- short-circuited W(110)/Pca2_1-Hf0.5Zr0.5O2(001)/W(110) heterostructure, 8 cation planes thick, ordered alloy, bcc W strained to fit the film, abrupt single-domain model, polarization counted from cubic fluorite, with Al in place of all the outermost cations and 1/2 O removed for each outermost cation at its top interface: LDA on r²SCAN+rVV10 geometries (remark: not checked against measurements; such voltages were far off in lab checks, mostly with the wrong sign) built-in voltage (top electron barrier minus bottom, at zero displacement field) 0.14 V